Crystal & System & Theory & Remark & Result \\
\hline
tetragonal P42/nmc Hf0.75Zr0.25O2 with Ge substituting 3.12% of the cations & stress-free, Hf23Zr8GeO64 SQS supercell, one configuration & HSE & the same calculation in r2SCAN+rVV10 missed its lab check; functionals disagree widely & mean static relative permittivity at constant strain 65.2; smallest principal component of the clamped static dielectric tensor 18.4; intermediate principal static dielectric constant at constant strain 85.8; largest principal low-frequency dielectric constant, clamped (fixed strain) 91.5 \\
(Al, Li)-codoped rock-salt MgO (2 Al and 2 Li replacing Mg, 16 formula units) & lowest-energy ordering found, stress-free, P4/mmm symmetry, pseudocubic a ≤ b ≤ c, single-domain clamped crystal at 0 K & DFT-LDA & the same calculation in r2SCAN+rVV10 missed its lab check; r2SCAN+rVV10 misses the rise in permittivity seen in real (Be,Mg)O films & isotropic average of the static dielectric tensor 12.0; a-axis static dielectric constant 14.0; ε_b(0) 11.0; static relative permittivity along the c axis 11.0 \\
perovskite CaTiO3 with 6 Pb for Ca in 8 formula units & one quasi-random cell, stress-free, space group Pmm2, pseudocubic axes a ≤ b ≤ c, single domain at 0 K and fixed strain & DFT-LDA & the same calculation in r2SCAN+rVV10 missed its lab check; functionals give different forms of the perovskite cell; the cell is polar, so this may be a frozen ferroelectric's response; one mode may be slightly unstable; r2SCAN+rVV10 overestimates undoped CaTiO3's permittivity & isotropic average of the static dielectric tensor 74.1; a-axis static dielectric constant 94.1; ε_b(0) 99.4; static relative permittivity along the c axis 28.7 \\
polar orthorhombic (Pca21) Hf0.5Zr0.5O2 with N on 3.12% of the anion sites and compensating vacancies on 1.56% of the O sites & (111) film at -2% biaxial strain, one quasi-random Hf16Zr16O61N2 cell & DFT-LDA & not checked against measurements & mean static relative permittivity at constant strain 22.1; static relative permittivity ε_r along the film normal at constant strain 23.1; average ion-clamped dielectric constant ε_∞ 5.43; static relative permittivity ε_r along the long axis a at constant strain 19.3; static dielectric tensor component ε_22 at constant strain 23.2; clamped static relative permittivity along the polar axis c 23.6 \\
tetragonal (P42/nmc) Hf0.5Zr0.5O2:Sc,H with Sc at a cation-site fraction of 6.25% and H at an anion-site fraction of 3.12% & stress-free, Hf15Zr15Sc2O62H2 SQS supercell, one configuration & DFT-LDA & the same calculation in r2SCAN+rVV10 missed its lab check & mean static relative permittivity at constant strain 43.2; smallest principal component of the clamped static dielectric tensor 19.8; intermediate principal static dielectric constant at constant strain 53.2; largest principal low-frequency dielectric constant, clamped (fixed strain) 56.7 \\
polar orthorhombic (Pca21) HfO2 with Y on 12.5% of the cation sites, Ge on 6.25% of the cation sites and compensating vacancies on 3.12% of the O sites & stress-free, one quasi-random Hf26Y4Ge2O62 cell & r²SCAN & - & mean static relative permittivity at constant strain 23.0; static relative permittivity ε_r along the long axis a at constant strain 19.4; static dielectric tensor component ε_22 at constant strain 23.6; clamped static relative permittivity along the polar axis c 25.9 \\
perovskite SrZrO3 with 2 Y substituting for Zr and 1 O vacancy per 8 formula units & most favorable arrangement found, cell and ions relaxed, space group Pm, pseudo-cubic axes with a ≤ b ≤ c, monodomain fixed-strain response at 0 K & r2SCAN+rVV10 with PBEsol's Born charges and ε∞ & this method missed its lab check; the cell is polar, so this may be a frozen ferroelectric's response & isotropic average of the static dielectric tensor 31.7; a-axis static dielectric constant 38.5; ε_b(0) 28.0; static relative permittivity along the c axis 28.6 \\
P21/c monoclinic phase of ZrO2 with Tm dopants at 6.25% of cation sites and charge-neutralizing O vacancies at 1.56% of sites & stress-free, Zr30Tm2O63 SQS supercell, one configuration & DFT-LDA & - & mean static relative permittivity at constant strain 19.1; smallest principal component of the clamped static dielectric tensor 15.8; intermediate principal static dielectric constant at constant strain 19.9; largest principal low-frequency dielectric constant, clamped (fixed strain) 21.5 \\
NaTaO3 crystallized in a perovskite lattice & (001) epi film, biaxial strain +2%, SG P1, pc axes a ≤ b, single domain, 0 K, const. strain & r2SCAN+rVV10 with PBEsol's Born charges and ε∞ & this method missed its lab check; the cell is polar, so this may be a frozen ferroelectric's response; its force constants are noisier than usual; the soft mode is very sensitive to the pseudopotentials & isotropic average of the static dielectric tensor 316; total (electronic + ionic) out-of-plane dielectric constant 70.3; a-axis static dielectric constant 129; ε_b(0) 750; static relative permittivity along the c axis 70.4 \\
monoclinic (P21/c) Hf0.5Zr0.5O2 with Tm on 12.5% of the cation sites and compensating vacancies on 3.12% of the O sites & stress-free, one quasi-random Hf14Zr14Tm4O62 cell & r2SCAN+rVV10 & - & mean static relative permittivity at constant strain 18.0; smallest principal component of the clamped static dielectric tensor 15.5; intermediate principal static dielectric constant at constant strain 18.4; largest principal low-frequency dielectric constant, clamped (fixed strain) 20.0 \\
HfO2:(Mg,W) in the polar Pca2₁ phase, on 6.25% and 6.25% of cation sites respectively & stress-free, Hf28Mg2W2O64 SQS supercell, one configuration & HSE & - & mean static relative permittivity at constant strain 22.2; static relative permittivity ε_r along the long axis a at constant strain 19.0; static dielectric tensor component ε_22 at constant strain 24.1; clamped static relative permittivity along the polar axis c 23.5 \\
Pca2₁ Hf0.25Zr0.75O2 with 6.25% Ca on cation sites, compensated by vacancies on 3.12% of O sites & stress-free, Zr23Hf7Ca2O62 SQS supercell, one configuration & r²SCAN & - & mean static relative permittivity at constant strain 24.7; static relative permittivity ε_r along the long axis a at constant strain 21.3; static dielectric tensor component ε_22 at constant strain 25.3; clamped static relative permittivity along the polar axis c 27.5 \\